{"compound": "monoclinic ZrO2", "space_group": "P21/c", "system": "C on O's site next to F on O's site, in its lowest form at each charge", "method": "DD-r2SCAN", "remark": "not checked against measurements", "relaxation volume (charge -1, Fermi level at the valence band top) [Å³]": 9.0, "relaxation volume (charge -1, Fermi level at the conduction band bottom) [Å³]": 8.7, "slope of the formation energy with tensile biaxial strain in the (001) plane (charge -1, Fermi level at the valence band top) [meV/%]": -126, "slope of the formation energy with tensile strain under uniaxial stress along [100] (charge -1, Fermi level at the valence band top) [meV/%]": -110}
{"compound": "zinc-blende GaAs", "space_group": "F-43m", "system": "N on As's site next to a vacancy of As, in the lowest form on its migration path", "method": "hybrid DFT (HSE06)", "remark": "a rival form or path lies close; the same calculation in r2SCAN missed its lab check", "relaxation volume (charge +1, Fermi level at the valence band top) [Å³]": -36.1, "relaxation volume (charge +1, Fermi level at the conduction band bottom) [Å³]": -17.2}
{"compound": "Zr2Si", "space_group": "I4/mcm", "system": "off-center Cl on Zr's site", "method": "DFT (r2SCAN)", "relaxation volume (192-site supercell) [Å³]": 4.5, "distance from the defect atom to the nearest Zr atom [Å]": 2.50, "displacement of the Cl defect atom from the center of its site [Å]": 1.06}
{"compound": "tetragonal germanium oxide", "system": "Mgᵢ center, minimum-energy geometry along the jump path", "method": "DFT (r2SCAN)", "remark": "not checked against measurements", "relaxation volume (charge +2, Fermi level at the valence band top) [Å³]": 15.3, "relaxation volume (charge +2, Fermi level at the conduction band bottom) [Å³]": 31.7}
{"compound": "4H-carborundum", "system": "Vac_Si–P_C pair, ground-state structure at each charge state q", "method": "DFT (r2SCAN)", "remark": "not checked against measurements", "relaxation volume (charge -3, Fermi level at the valence band top) [Å³]": 10.0, "relaxation volume (charge -3, Fermi level at the conduction band bottom) [Å³]": 8.9, "slope of the formation energy with tensile biaxial strain in the (001) plane (charge -3, Fermi level at the valence band top) [meV/%]": -270, "slope of the formation energy with tensile strain under uniaxial stress along [100] (charge -3, Fermi level at the valence band top) [meV/%]": -108}
{"compound": "wurtzite aluminium nitride", "system": "O_N–O_N pair, ground-state structure at each charge state q", "method": "DFT (r2SCAN)", "remark": "not checked against measurements", "relaxation volume (charge 0) [Å³]": 5.3, "slope of the formation energy with tensile biaxial strain in the (001) plane (charge 0) [meV/%]": -120, "slope of the formation energy with tensile strain under uniaxial stress along [100] (charge 0, minimum over orientations) [meV/%]": -129, "slope of the formation energy with tensile strain under uniaxial stress along [100] (charge 0, maximum over orientations) [meV/%]": 32}
{"compound": "cubic boron nitride", "system": "Vac_N–Vac_B pair, ground-state structure at each charge state q", "method": "hybrid DFT (HSE06)", "remark": "not checked against measurements", "relaxation volume (charge -1, Fermi level at the valence band top) [Å³]": -1.1, "relaxation volume (charge -1, Fermi level at the conduction band bottom) [Å³]": -1.6, "slope of the formation energy with tensile biaxial strain in the (001) plane (charge -1, Fermi level at the valence band top, minimum over orientations) [meV/%]": 4, "slope of the formation energy with tensile biaxial strain in the (001) plane (charge -1, Fermi level at the valence band top, maximum over orientations) [meV/%]": 63, "slope of the formation energy with tensile strain under uniaxial stress along [110] (charge -1, Fermi level at the valence band top, minimum over orientations) [meV/%]": -7, "slope of the formation energy with tensile strain under uniaxial stress along [110] (charge -1, Fermi level at the valence band top, maximum over orientations) [meV/%]": 70}
{"compound": "zirconium trialuminide", "space_group": "I4/mmm", "system": "Co_Zr center, Al3Zr-type structure", "method": "DFT (r2SCAN)", "remark": "it's magnetic in only some functionals", "relaxation volume (200-site supercell) [Å³]": -9.2, "distance from the defect atom to the nearest Al atom [Å]": 2.48, "displacement of the Co defect atom from the center of its site [Å]": 0.58, "Bader charge of the Co defect atom [e]": -1.55, "local magnetic moment of the Co defect atom along the cell's [μB]": 1.04}
{"compound": "aluminium", "space_group": "Fm-3m", "system": "Se substituting for Al at the (111) coherent twin boundary", "method": "r2SCAN (VASP)", "relaxation volume (far from the fault) [Å³]": 5.8}
{"compound": "disilicon dinitride oxide", "space_group": "Cmc2₁", "system": "Mnᵢ center, minimum-energy geometry along the jump path", "method": "DFT (r2SCAN)", "remark": "not checked against measurements", "relaxation volume (charge +2, Fermi level at the valence band top) [Å³]": -10.0, "relaxation volume (charge +2, Fermi level at the conduction band bottom) [Å³]": 11.3}
{"compound": "diamond cubic elemental silicon", "system": "Coᵢ–Al_Si pair, ground-state structure at each charge state q", "method": "DD-r2SCAN", "relaxation volume (charge 0) [Å³]": 7.3, "slope of the formation energy with tensile biaxial strain in the (001) plane (charge 0) [meV/%]": -57, "slope of the formation energy with tensile strain under uniaxial stress along [110] (charge 0, minimum over orientations) [meV/%]": -35, "slope of the formation energy with tensile strain under uniaxial stress along [110] (charge 0, maximum over orientations) [meV/%]": -18}
{"compound": "ditantalum silicide", "space_group": "I4/mcm", "system": "C_Si center", "method": "DFT (r2SCAN)", "relaxation volume (192-site supercell) [Å³]": -9.2, "distance from the defect atom to the nearest Ta atom [Å]": 2.51, "Bader charge of the C defect atom [e]": -1.69}